- clean Ru(0001) surface, reaction [C2H5O]* + MoCl5 → Cl* + [C2H5O]MoCl4 at a full inhibitor layer of ethanol (bound by EtOH → C2H5O* + ½ H2; 5.7 per nm²), 1.57 nm² of surface per supercell: optB88-vdW//r2SCAN+rVV10 (remark: not checked against measurements; the separated products may be too high) reaction energy (from the separated reactants to the separated products) -0.51 eV
- a-Si3N4 slab terminated by NH2 (4.3 nm⁻²) and NH (4.3 nm⁻²), reaction [C2H3O2]* + Ru(C6H6)(chd) → [C2H3O2]Ru(C6H6)* + chd (Ru(C6H6)(chd) = (benzene)(1,3-cyclohexadiene)ruthenium) at a full inhibitor layer of acetic acid (bound by AcOH + NH2* → C2H3O2* + NH3; 4.3 per nm²), less one molecule per cell,, 1.16 nm² of surface per supercell: optB88-vdW//r2SCAN+rVV10 (remark: not checked against measurements; its edge-sharing tetrahedra may be unusually reactive; one patch of a glass that a learned potential made; the slab has a lower form) reaction energy (from the separated reactants to the separated products) 2.05 eV